Calculated properties

SiC (P3m1), Li_i / r2SCAN with HSE06 band edges / Ec − ε(0/+1): 0.05 eV